Simulation summary

Crystal; System; Method; Remark; Preferred charge state for a Fermi level at the valence band top of amorphous InGa₃Zn₂O₈ [e]; Stable charge state with the Fermi level at the conduction band minimum of a-InGa₃Zn₂O₈ [e]
near-interface Sn_Ga plus H in an a-Al₂O₃/a-InGa₃Zn₂O₈ stack; 0.7 Å into the amorphous InGa3Zn2O8 from interface 1; TASK; "one site in one model; shallow levels aren't counted"; 2; 0.00
an O vacancy near the interface of amorphous HfO2 on amorphous InGa3Zn2O8; 6.3 Å into the amorphous InGa3Zn2O8 from interface 2, at a site bonded to 3 Ga + 1 Zn; TASK; "one site in one model; shallow levels aren't counted; a nearby site is lower; a lower state of another sort isn't counted; a lower structure may be missing"; 2; 0.00